Computed values

formula	space group	case	theory	remark	result
orthorhombic HfTiN	Cmmm	-1% [100] uniaxial strain	r²SCAN	-	lattice constant a 6.951 Å; lattice constant b 7.515 Å; lattice constant c 3.147 Å; density 9.712 g/cm³; mean distance to the nearest neighbour 2.125 Å; shortest distance from N to its first shell of neighbours 2.092 Å
Ti2Sn3S10	C2/m	+1.5% uniaxial strain along [010]	PBE+D3(BJ)	-	lattice constant a 21.43 Å; lattice constant b 3.612 Å; lattice constant c 8.527 Å; density 4.046 g/cm³; mean distance to the nearest neighbour 2.477 Å; shortest distance from S to its first shell of neighbours 2.320 Å
orthorhombic Pb₂SnSe₃	Pmmm	at 3 GPa	GGA-PBEsol	-	lattice constant a 3.613 Å; lattice constant b 7.237 Å; lattice constant c 10.87 Å; density 9.002 g/cm³; mean distance to the nearest neighbour 3.111 Å; shortest distance from Pb to its first shell of neighbours 3.125 Å
monoclinic MnFe₃	C2/m	-	GGA-PBE	doubtful	lattice constant a 8.294 Å; lattice constant b 2.475 Å; lattice constant c 4.356 Å; density 8.377 g/cm³; mean distance to the nearest neighbour 2.475 Å; β of the conventional cell 99.49 °
orthorhombic HfTi₂Si₃	Cmmm	at 4 GPa	GGA-PBEsol	-	lattice constant a 3.668 Å; lattice constant b 4.244 Å; lattice constant c 11.32 Å; density 6.756 g/cm³; mean distance to the nearest neighbour 2.608 Å; shortest distance from Ti to its first shell of neighbours 2.584 Å
trigonal WMoS₂Se₂	P3m1	-	PBE+D3(BJ)	-	lattice constant a 3.212 Å; lattice constant c 12.40 Å; density 7.522 g/cm³; mean distance to the nearest neighbour 2.448 Å
Ca2In3As3	P4mm	-1% uniaxial strain along [110]	GGA-PBEsol	-	lattice constant a 4.412 Å; lattice constant c 9.448 Å; density 5.863 g/cm³; mean distance to the nearest neighbour 2.965 Å; shortest distance from Ca to its first shell of neighbours 3.007 Å; longest distance from Ca to its first shell of neighbours 3.593 Å
ZnI2	-	sheet	r²SCAN	-	lattice constant a 4.175 Å; mean distance to the nearest neighbour 2.631 Å; height between the outermost atoms 3.204 Å